Simulation summary

At the r²SCAN level, the (100) face of double perovskite Sr2ScNbO6 in No. 14 shows an E_surf of 1.32 J/m2.

According to r2SCAN+rVV10, the (21-30) face of hexagonal Th7Te12 in No. 174 (remark: perhaps lowered by a distortion) has an E_surf of 0.76 J/m2.

At the r²SCAN level, the (210) face of cubic HfNbFe4 in No. 216 shows an E_surf of 2.75 J/m2.

According to r2SCAN+rVV10, the (10-11) surface of Zn3In2S6 in R3 (remark: may be polar) has an E_surf of 0.74 J/m2.

According to r2SCAN+rVV10, the (20-1) face of monoclinic Cu2TiTe3 in No. 12 has an E_surf of 0.29 J/m2.

According to r²SCAN, the (130) face of orthorhombic Hf2TiN in No. 65 has an E_surf of 2.04 J/m2.

According to r²SCAN, the (001) face of alpha-BaHf(PO4)2 has an E_surf of 0.73 J/m2.

According to r²SCAN, the (001) face of orthorhombic ScTi2N2 in No. 71 has an E_surf of 2.06 J/m2.

At the r2SCAN+rVV10 level, the (100) face of tetragonal Ag2HgSiTe4 in No. 82 shows an E_surf of 0.42 J/m2.

According to r2SCAN+rVV10, the (0001) face of trigonal HfTeS in No. 156 has an E_surf of 0.16 J/m2.

According to r2SCAN+rVV10, the (010) face of orthorhombic CsLaZnTe3 in No. 63 has an E_surf of 0.28 J/m2.

At the r2SCAN+rVV10 level, the (103) face of tetragonal LiTlTe in No. 129 shows an E_surf of 0.34 J/m2.

According to GGA-PBEsol, the (0001) face of trigonal KBaGa in No. 164 has an E_surf of 0.12 J/m2.

According to r2SCAN+rVV10, the (10-11) face of rhombohedral Ag3SbTe3 in No. 161 has an E_surf of 0.36 J/m2.

At the r²SCAN level, the (100) face of double perovskite Sr2NiMoO6 in No. 87 shows an E_surf of 1.10 J/m2.

According to r²SCAN, the (110) face of orthorhombic Nd2Co3Al9 in No. 63 (spin-unpolarized) has an E_surf of 1.62 J/m2.